ruthenium tetraphosphide in #15 / r²SCAN / density: 4.80 g/cm³ / energy above competing phases: 45 meV/atom / cohesive energy: 4.45 eV/atom; vs experiment: RuP4 (r (CdP4 type), P21/c): density 4.86 g/cm³ (298 K, X-ray density)
Li<sub>2</sub>VBeH<sub>6</sub> in #2 / r²SCAN / density: 1.55 g/cm³ / cohesive energy: 2.87 eV/atom
TlPt<sub>2</sub>O<sub>3</sub> in #166 / r2SCAN+rVV10 / density: 10.91 g/cm³ / energy above competing phases: 151 meV/atom / cohesive energy: 4.43 eV/atom
monochlorosilane in #14 / r2SCAN+D4 / density: 1.36 g/cm³
CoAs<sub>2</sub>O<sub>4</sub> in #135 / r2SCAN+U / density: 4.56 g/cm³ / energy above competing phases: -13 meV/atom
aluminum vanadate in #82 / r²SCAN / density: 1.93 g/cm³ / energy above competing phases: 39 meV/atom / cohesive energy: 6.09 eV/atom
cesium chlorochromate in #160, nonmagnetic calculation / r2SCAN+U / density: 2.70 g/cm³
LiMnPO5 in R32 / r2SCAN+U / density: 3.53 g/cm³ / energy above competing phases: 77 meV/atom
Rb<sub>2</sub>OsF<sub>6</sub> in #164 / r2SCAN+rVV10 / density: 5.56 g/cm³ / energy above competing phases: -46 meV/atom / cohesive energy: 4.29 eV/atom
Si<sub>2</sub>H<sub>3</sub>O(OH)Cl<sub>2</sub> in #1 / r2SCAN+rVV10 / density: 1.78 g/cm³ / energy above competing phases: 117 meV/atom / cohesive energy: 3.91 eV/atom
Ca3CdPb2 in P-3m1 / r²SCAN / density: 6.20 g/cm³ / energy above competing phases: 13 meV/atom / cohesive energy: 2.76 eV/atom / states at Fermi level: 0.42 per eV per atom
Sc2Ti2Fe2P3 in Amm2 / r²SCAN / density: 4.98 g/cm³ / energy above competing phases: 110 meV/atom / cohesive energy: 5.14 eV/atom / states at Fermi level: 0.47 per eV per atom
Ru<sub>2</sub>TaSb in #139 / r²SCAN / density: 13.12 g/cm³ / energy above competing phases: 154 meV/atom / cohesive energy: 5.99 eV/atom / states at Fermi level: 0.29 per eV per atom
KLiSi<sub>2</sub>O<sub>5</sub> in #4 / r²SCAN / density: 2.57 g/cm³ / energy above competing phases: -16 meV/atom / cohesive energy: 5.69 eV/atom
TlFe<sub>2</sub>S<sub>3</sub> in #63 / GGA-PBE / density: 5.12 g/cm³ / energy above competing phases: 5 meV/atom / cohesive energy: 3.98 eV/atom; vs experiment: TlFe2S3 (picotpaulite): density 5.2 g/cm³ (calculated from X-ray cell)
Rb<sub>4</sub>BaS<sub>3</sub> in #44 / r²SCAN / density: 2.83 g/cm³ / energy above competing phases: 84 meV/atom / cohesive energy: 3.17 eV/atom
huntite-type gadolinium iron borate / r2SCAN+U / density: 4.62 g/cm³ / energy above competing phases: 10 meV/atom
Ca2BC2N2(CN) in P1 / r2SCAN+rVV10 / density: 2.04 g/cm³ / cohesive energy: 5.75 eV/atom
Mn<sub>5</sub>O<sub>6</sub> in #12 / r2SCAN+U / density: 4.91 g/cm³
O1-CoO2 in P-3m1 / r2SCAN+U+rVV10 / density: 5.11 g/cm³ / energy above competing phases: 200 meV/atom
CuNiO(SO<sub>4</sub>) in #15 / r2SCAN+U / density: 4.48 g/cm³
Pt<sub>3</sub>Tl<sub>4</sub>Bi<sub>2</sub> in #140 / r²SCAN / density: 13.68 g/cm³ / energy above competing phases: 71 meV/atom / cohesive energy: 3.43 eV/atom / states at Fermi level: 0.33 per eV per atom
anti-Ruddlesden-Popper Ca4Sb2O in I4/mmm / r2SCAN+rVV10 / density: 3.95 g/cm³ / energy above competing phases: -74 meV/atom / cohesive energy: 4.35 eV/atom
wolframite-type InVO4 in P2/c / r²SCAN / density: 5.79 g/cm³ / energy above competing phases: 57 meV/atom / cohesive energy: 5.30 eV/atom; vs experiment: InVO4 (phase not stated): density 4.61 g/cm³ (crystalline phase)
K3MnF6 in P21/c / r2SCAN+U / density: 2.88 g/cm³ / energy above competing phases: -8 meV/atom
Fe<sub>3</sub>TiO<sub>6</sub> in #1 / r2SCAN+U / density: 4.89 g/cm³
Cs<sub>2</sub>MnCrS<sub>4</sub> in #5 / r2SCAN+rVV10 / density: 3.50 g/cm³ / energy above competing phases: 37 meV/atom / cohesive energy: 3.84 eV/atom
CaSn(BO3)2 in R-3 / r²SCAN / density: 4.17 g/cm³ / cohesive energy: 6.11 eV/atom; vs experiment: density 4.2 g/cm³ (nordenskioldine, dolomite type, measured specific gravity)
CaIr<sub>2</sub>P<sub>2</sub> in #154 / r²SCAN / density: 9.06 g/cm³ / energy above competing phases: -28 meV/atom / cohesive energy: 5.65 eV/atom
La2NBr3 in Ibam / r2SCAN+rVV10 / density: 5.42 g/cm³ / energy above competing phases: 20 meV/atom / cohesive energy: 5.18 eV/atom
LaPdAuSn<sub>2</sub> in #129 / r²SCAN / density: 9.52 g/cm³ / cohesive energy: 4.35 eV/atom / states at Fermi level: 0.47 per eV per atom
NaMnF<sub>4</sub> in #14 / r2SCAN+U / density: 3.32 g/cm³ / energy above competing phases: -26 meV/atom